First-principles data

crystal	symmetry	theory	result
IrAsP	P2$_1$, #4	DFT-r2SCAN	electron effective mass m$_n$* (density of states) 1.0 mₑ; N$_c$ at 300 K 2.6e+19 per cm³; ΔE to next CB 0.92 eV; hole eff. mass 0.37 mₑ; valence band DOS mass 1.2 mₑ; effective valence band density of states (300 K) 3.3e+19 per cm³
CsSmCdSe$_3$	Cmcm, #63	r²SCAN+rVV10	electron effective mass m$_n$* (density of states) 0.95 mₑ; N$_c$ at 300 K 2.3e+19 per cm³; ΔE to next CB 0.14 eV; hole eff. mass 0.86 mₑ; valence band DOS mass 1.3 mₑ; effective valence band density of states (300 K) 3.5e+19 per cm³
LiFeP$_2$O$_7$	C2, #5	r²SCAN+U	electron effective mass m$_n$* (density of states) 25 mₑ; N$_c$ at 300 K 3.1e+21 per cm³; ΔE to next CB (same spin) 0.01 eV; hole eff. mass 3.9 mₑ; valence band DOS mass 6.0 mₑ; effective valence band density of states (300 K) 3.7e+20 per cm³
FeBr$_2$·4H$_2$O	P2$_1$/c, #14	r²SCAN+U+rVV10	electron effective mass m$_n$* (density of states) 11 mₑ; N$_c$ at 300 K 9.1e+20 per cm³; ΔE to next CB (same spin) 0.00 eV; opposite-spin CB edge relative to the overall CB minimum 0.00 eV; hole eff. mass 8.7 mₑ; valence band DOS mass 6.8 mₑ